## amorphous InGaZnO4, O atom (bonded to 2 Ga and 1 Zn; 3.16 Å from the defect) at interstitial H (charge -1; as a hydroxyl; nearest metals Zn at 2.4 Å, Zn at 2.6 Å, In at 2.8 Å, In at 2.8 Å and In at 2.9 Å)
r2SCAN meta-GGA results
remark: not checked against measurements; a learned potential made the glass; it may ionize in a larger cell; metals trap two of the electrons, and in HSE06 such forms are almost never as stable as charge +1; without the cell's charged background, about 0.2 eV higher per unit of positive charge; with the core hole its sign may differ
initial-state O 1s core-level binding energy shift relative to the O average in the defect-free film: -0.03 eV
O 1s binding energy shift without final-state effects, relative to the same atom in the absence of the defect: 0.02 eV

## In-Ga-Zn oxide (amorphous, 2:2:1 metal atomic ratio), O atom (bonded to 2 In and 1 Ga; 3.04 Å from the defect) at interstitial H (charge +1; as a hydroxyl; nearest metals Ga at 2.5 Å, Zn at 2.6 Å, In at 2.8 Å, In at 2.8 Å and In at 3.0 Å)
r2SCAN meta-GGA results
remark: not checked against measurements; a learned potential made the glass; without the cell's charged background, about 0.2 eV higher per unit of positive charge; with the core hole its sign may differ
initial-state O 1s core-level binding energy shift relative to the O average in the defect-free film: -0.30 eV
O 1s binding energy shift without final-state effects, relative to the same atom in the absence of the defect: 0.10 eV

## In-Ga-Zn oxide (amorphous, 2:1:1 metal atomic ratio), O atom (of a hydroxyl; neighbours Ga at 1.94 Å (which has 5 O), In at 2.20 Å (6 O); H at 0.985 Å; 0.99 Å from the defect) at interstitial H (charge -1; as a hydroxyl; nearest metals Ga at 2.5 Å, Ga at 2.6 Å, In at 2.7 Å, In at 2.7 Å and In at 2.8 Å)
r2SCAN meta-GGA results
remark: not checked against measurements; a learned potential made the glass; metals trap two of the electrons, and in HSE06 such forms are almost never as stable as charge +1; includes a lasting rearrangement of the glass; without the cell's charged background, about 0.2 eV higher per unit of positive charge; with the core hole its sign may differ
initial-state O 1s core-level binding energy shift relative to the O average in the defect-free film: 0.01 eV
O 1s binding energy shift without final-state effects, relative to the same atom in the absence of the defect: 0.17 eV

## amorphous In-Ga-Zn oxide (In:Ga:Zn = 1:3:6), O atom (neighbours Zn at 1.91 Å (which has 3 O), Zn at 2.00 Å (5 O), Zn at 2.01 Å (3 O), Zn at 2.14 Å (4 O); 2.72 Å from the defect) at an O vacancy holding two H (charge 0; as two H on metals; the missing O was bonded to 1 In, 1 Ga and 2 Zn; nearest metals Ga at 1.8 Å, Zn at 1.8 Å, Zn at 2.5 Å, In at 2.9 Å and Zn at 3.5 Å)
r2SCAN meta-GGA results
remark: not checked against measurements; a learned potential made the glass; includes a lasting rearrangement of the glass; with the core hole its sign may differ
initial-state O 1s core-level binding energy shift relative to the O average in the defect-free film: 0.23 eV
O 1s binding energy shift without final-state effects, relative to the same atom in the absence of the defect: 0.91 eV

## In-Zn-O in the amorphous phase (In:Zn at. ratio 2:1), O atom (bonded to 3 In; 1.90 Å from the defect) at interstitial H (charge -1; as a hydroxyl; nearest metals In at 2.5 Å, In at 2.8 Å, In at 2.8 Å, In at 3.1 Å and In at 3.4 Å)
r2SCAN meta-GGA results
remark: not checked against measurements; a learned potential made the glass; metals trap two of the electrons, and in HSE06 such forms are almost never as stable as charge +1; includes a lasting rearrangement of the glass; without the cell's charged background, about 0.2 eV higher per unit of positive charge; with the core hole its sign may differ
initial-state O 1s core-level binding energy shift relative to the O average in the defect-free film: -0.29 eV
O 1s binding energy shift without final-state effects, relative to the same atom in the absence of the defect: 0.30 eV

## amorphous In-Zn oxide (In:Zn = 1:1), O atom (bonded to 3 In and 1 Zn; 2.79 Å from the defect) at an O vacancy holding one H (charge +1; as H on metal; the missing O was bonded to 3 In and 1 Zn; nearest metals Zn at 1.9 Å, In at 2.2 Å, In at 2.6 Å, In at 2.7 Å and Zn at 2.7 Å)
r2SCAN meta-GGA results
remark: not checked against measurements; a learned potential made the glass; without the cell's charged background, about 0.2 eV higher per unit of positive charge; with the core hole its sign may differ
initial-state O 1s core-level binding energy shift relative to the O average in the defect-free film: -0.16 eV
O 1s binding energy shift without final-state effects, relative to the same atom in the absence of the defect: 0.32 eV